| crystal | space group | case | method | remark | result | experiment |
|---|---|---|---|---|---|---|
| zinc-blende Ge$_{0.5}$Si$_{0.5}$ | - | Sc$_{Ge}$ | r²SCAN with HSE06 band edges | less sure for a partly filled d or f shell; this method missed its lab check | transition level ε(0/-) measured from the VBM 0.50 eV; transition level ε(0/-) measured down from the CBM 0.60 eV | - |
| C | Fd-3m | Mg on C's site, in its lowest form at each charge | DFT (r2SCAN) | - | transition level ε(-/2-) measured from the VBM 2.51 eV; shift per unit pressure of the (-1/-2) defect level measured from the valence band edge, E$_T$ − E$_V$ 2 meV/GPa; linear pressure coefficient of E$_{CBM}$ − ε(-1/-2) 3 meV/GPa | - |
| Cu2O | Pn-3m | B on Cu's site | G0W0@r²SCAN + r²SCAN relaxation energies | spin-orbit coupling matters here, and is left out; the carriers probably lie mostly on the host's atoms; not converged with the cell's size; not checked against measurements | transition level ε(2+/+) measured from the VBM -0.05 eV; transition level ε(+/0) measured from the VBM 0.59 eV | - |
| zinc-blende ZnSe | F$\bar{4}$3m | P$_{Zn}$ | hybrid DFT (HSE06) | the host's gap may be too narrow | transition level ε(+/0) measured from the VBM 1.54 eV; transition level ε(+/0) measured down from the CBM 0.88 eV; transition level ε(0/-) measured from the VBM 2.07 eV; transition level ε(0/-) measured down from the CBM 0.36 eV | ZnSe (F-43m): defect level above the valence band = 85 meV (for P, acceptor, shallower of two levels, approximate value), defect level above the valence band = 700 meV (for P, acceptor) |
| sinoite (Si$_2$ON$_2$) | - | Ir$_{Si}$ | hybrid DFT (HSE06) | spin-orbit coupling matters here, and is left out; less sure for a partly filled d or f shell; the host's gap may be too narrow | transition level ε(+/0) measured from the VBM 1.96 eV; transition level ε(+/0) measured down from the CBM 4.64 eV; transition level ε(0/-) measured from the VBM 3.31 eV; transition level ε(0/-) measured down from the CBM 3.29 eV; transition level ε(-/2-) measured from the VBM 4.50 eV; transition level ε(-/2-) measured down from the CBM 2.10 eV | - |
| c-Si | - | Pt$_{Si}$–Ga$_{Si}$ pair, μ$_{tot}$(q = 0) = 1 μB, μ$_{tot}$(q = -1) = 0 μB | HISS | the spin is unsure; this method missed its lab check | transition level ε(0/-) measured from the VBM 0.91 eV; transition level ε(0/-) measured down from the CBM 0.51 eV | - |
| zinc-blende AlAs | F-43m | Al on As's site, in its lowest form at each charge | DD-r²SCAN | not checked against measurements | transition level ε(0/-) measured from the VBM 1.29 eV; shift per unit pressure of the (0/-1) defect level measured from the valence band edge, E$_T$ − E$_V$ 3 meV/GPa; linear pressure coefficient of E$_{CBM}$ − ε(0/-1) -21 meV/GPa | - |
| GaAl7N8 | Cm | Sb on Al's site, an ordered alloy, on the 4b site with 4 N neighbours at a mean 1.89 Å | r²SCAN with HSE06 band edges | the host's gap may be too narrow | transition level ε(+/0) measured from the VBM 3.31 eV; transition level ε(+/0) measured down from the CBM 1.92 eV | - |
| 3C-SiC | F$\bar{4}$3m | Na$_{C}$ | hybrid DFT (HSE06) | not converged with the cell's size; a less sure level; may be too deep; a charge may not be stable | transition level ε(+/0) measured from the VBM 1.80 eV; transition level ε(+/0) measured down from the CBM 0.43 eV | - |
| rock-salt MgO | - | Au$_{Mg}$, ground-state structure at each charge state q | DD-r²SCAN | not checked against measurements | transition level ε(0/-) measured from the VBM 4.62 eV; shift per unit pressure of the (0/-1) defect level measured from the valence band edge, E$_T$ − E$_V$ 28 meV/GPa; linear pressure coefficient of E$_{CBM}$ − ε(0/-1) 37 meV/GPa | - |
| in-layer S_int in 2H-MoS$_2$ (free-standing monolayer, ε$_{xx}$ = ε$_{yy}$ = −2%) | - | - | hybrid DFT (HSE06) | the same atoms are lower as another defect; such values missed their lab check | transition level ε(2+/+) measured from the VBM -0.33 eV; transition level ε(2+/+) measured down from the CBM 2.83 eV; vacuum-referenced (+2/+1) charge transition level -6.61 eV; transition level ε(+/0) measured from the VBM 0.97 eV; transition level ε(+/0) measured down from the CBM 1.53 eV; vacuum-referenced (+1/0) charge transition level -5.31 eV | - |
| monoclinic HfO$_2$ | - | Ni$_{Hf}$ | DD-RSH-CAM | less sure for a partly filled d or f shell; a charge may not be stable; the carriers may be the host's own; this method missed its lab check | transition level ε(+/0) measured from the VBM 1.78 eV; transition level ε(+/0) measured down from the CBM 5.01 eV | - |
| Mn on W's site beside an adatom of H in free-standing monolayer 2H-WS2 | - | - | r²SCAN+rVV10 with spin–orbit coupling | such values missed their lab check | transition level ε(-/2-) measured from the VBM 2.54 eV; transition level ε(-/2-) measured down from the CBM -0.83 eV; vacuum-referenced (-1/-2) charge transition level -3.18 eV | - |
| Br-for-Se substitution in a freestanding monolayer of GaSe | - | - | hybrid DFT (HSE06) | such values missed their lab check | transition level ε(+/0) measured from the VBM 1.93 eV; transition level ε(+/0) measured down from the CBM 0.92 eV; vacuum-referenced (+1/0) charge transition level -4.39 eV; transition level ε(0/-) measured from the VBM 2.18 eV; transition level ε(0/-) measured down from the CBM 0.67 eV; vacuum-referenced (0/-1) charge transition level -4.13 eV | - |
| quartz (SiO$_2$) | P3$_2$21 | V$_{Si}$–F$_{O}$ pair, ground-state structure at each charge state q | DD-r²SCAN | not checked against measurements | transition level ε(+/0) measured from the VBM 4.01 eV; shift per unit pressure of the (+1/0) defect level measured from the valence band edge, E$_T$ − E$_V$ 42 meV/GPa; linear pressure coefficient of E$_{CBM}$ − ε(+1/0) 87 meV/GPa | - |
| O_N(inner) in freestanding 1L WSi$_2$N$_4$ | - | - | hybrid DFT (HSE06) | such values missed their lab check | transition level ε(+/-) measured from the VBM 1.87 eV; transition level ε(+/-) measured down from the CBM 0.77 eV; vacuum-referenced (+1/-1) charge transition level -3.62 eV | - |
| wurtzite AlN | P63mc | Mg on Al's site next to interstitial H, in its lowest form at each charge | hybrid DFT (HSE06) | not checked against measurements | transition level ε(+/0) measured from the VBM 0.12 eV; shift per unit pressure of the (+1/0) defect level measured from the valence band edge, E$_T$ − E$_V$ -4 meV/GPa; linear pressure coefficient of E$_{CBM}$ − ε(+1/0) 48 meV/GPa | - |
| bixbyite In$_2$O$_3$ | - | N$_{O}$, ground-state structure at each charge state q | DD-r²SCAN | not checked against measurements | transition level ε(0/-) measured from the VBM 2.56 eV; shift per unit pressure of the (0/-1) defect level measured from the valence band edge, E$_T$ − E$_V$ 5 meV/GPa; linear pressure coefficient of E$_{CBM}$ − ε(0/-1) 31 meV/GPa | - |
| α-Al$_2$O$_3$ | - | Zn$_{Al}$ | DD-RSH-CAM | a lower state may be missing; the host's gap may be too wide; this method missed its lab check | transition level ε(+/0) measured from the VBM 1.93 eV; transition level ε(+/0) measured down from the CBM 8.05 eV; transition level ε(0/-) measured from the VBM 2.27 eV; transition level ε(0/-) measured down from the CBM 7.71 eV | - |
| BN | F-43m | Cr on B's site, in its lowest form at each charge | DFT (r2SCAN) | not checked against measurements | transition level ε(+/0) measured from the VBM 2.52 eV; shift per unit pressure of the (+1/0) defect level measured from the valence band edge, E$_T$ − E$_V$ 6 meV/GPa; linear pressure coefficient of E$_{CBM}$ − ε(+1/0) -3 meV/GPa | - |
| YAl$_3$N$_4$ | Cm | Ru$_{i}$, alloy with an ordered atomic arrangement | r²SCAN with HSE06 band edges | a lower state may be missing; less sure for a partly filled d or f shell; the host's gap may be too narrow | transition level ε(0/-) measured from the VBM 2.58 eV; transition level ε(0/-) measured down from the CBM 1.13 eV; transition level ε(-/2-) measured from the VBM 2.87 eV; transition level ε(-/2-) measured down from the CBM 0.84 eV | - |
| alpha-AlF3 | R-3c | Zr on Al's site | hybrid DFT (HSE06) | less sure for a partly filled d or f shell; the host's gap may be too narrow; this method missed its lab check | transition level ε(+/0) measured from the VBM 7.50 eV; transition level ε(+/0) measured down from the CBM 3.03 eV; transition level ε(0/-) measured from the VBM 9.44 eV; transition level ε(0/-) measured down from the CBM 1.10 eV | - |
| Y$_3$Al$_5$O$_{12}$ garnet | - | La$_{Al}$, substitutional site 16a, coordination number 6 with O ligands, mean bond length at the site 1.92 Å | DD-RSH-CAM | less sure for a partly filled d or f shell; the host's gap may be too wide; the carriers may be the host's own | transition level ε(+/0) measured from the VBM 1.58 eV; transition level ε(+/0) measured down from the CBM 6.51 eV | - |
| zinc-blende GaP | - | V$_{P}$–V$_{Ga}$ pair, ground-state structure at each charge state q | DD-r²SCAN | not checked against measurements | transition level ε(+/0) measured from the VBM 0.43 eV; shift per unit pressure of the (+1/0) defect level measured from the valence band edge, E$_T$ − E$_V$ -20 meV/GPa; linear pressure coefficient of E$_{CBM}$ − ε(+1/0) 3 meV/GPa | - |
| CaF$_2$ | Fm$\bar{3}$m | O$_{F}$ | hybrid DFT (HSE06) | the host's gap may be too narrow; not checked against measurements | transition level ε(+/0) measured from the VBM 2.16 eV; transition level ε(+/0) measured down from the CBM 7.29 eV; transition level ε(0/-) measured from the VBM 4.19 eV; transition level ε(0/-) measured down from the CBM 5.26 eV | - |
| tetragonal BaTiO3 | P4mm | C on Ti's site | DD-RSH-CAM | the perfect host is probably unstable at 0 K | transition level ε(4+/3+) measured from the VBM 1.05 eV; transition level ε(4+/3+) measured down from the CBM 3.31 eV | - |
| substrate-free 1L-InSe with one adsorbed Al atom | - | - | dielectric-dependent range-separated hybrid r²SCAN | a shallow level, mostly set by the cell's size; depends on the cell's size; the same atoms are lower as another defect; such values missed their lab check | transition level ε(+/0) measured from the VBM 2.45 eV; transition level ε(+/0) measured down from the CBM 0.73 eV; vacuum-referenced (+1/0) charge transition level -4.50 eV | - |
| hexagonal La2O3 | P-3m1 | interstitial N | G0W0@r²SCAN + r²SCAN relaxation energies | a lower state may be missing; r2SCAN misplaces the host's 4f levels; the host's gap may be too narrow; not converged with the cell's size; not checked against measurements | transition level ε(3+/2+) measured from the VBM 1.00 eV; transition level ε(0/-) measured from the VBM 2.56 eV | - |
| an adatom of Se on free-standing monolayer 1T-HfSe2 | - | - | dielectric-dependent range-separated hybrid r²SCAN | one charge is never the lowest in HSE06 (negative U); a charge is only barely stable; such values missed their lab check | transition level ε(2+/+) measured from the VBM 0.12 eV; transition level ε(2+/+) measured down from the CBM 1.94 eV; vacuum-referenced (+2/+1) charge transition level -6.37 eV | - |
| CH-for-S substitution in a free-standing octahedral (1T) HfS$_2$ monolayer | - | - | rev-vdW-DF2 | a carrier spreads over the cell; one charge is never the lowest in HSE06 (negative U); such values missed their lab check | transition level ε(+/0) measured from the VBM 0.24 eV; transition level ε(+/0) measured down from the CBM 0.98 eV; vacuum-referenced (+1/0) charge transition level -6.28 eV | - |
| InGaZnO$_4$ | P2/m | H$_{i}$–F$_{i}$ pair, no cation disorder, net spin moment per supercell 2 μB in charge state +2 and 1 μB in charge state +1 | DD-r²SCAN | the same atoms are lower as another defect | transition level ε(2+/+) measured from the VBM 0.69 eV; transition level ε(2+/+) measured down from the CBM 3.40 eV | - |
| zinc-blende InP | - | Nb$_{In}$ | r²SCAN+rVV10 with HSE06 band edges | less sure for a partly filled d or f shell | transition level ε(2+/+) measured from the VBM 0.33 eV; transition level ε(2+/+) measured down from the CBM 1.09 eV; transition level ε(+/0) measured from the VBM 0.66 eV; transition level ε(+/0) measured down from the CBM 0.76 eV | - |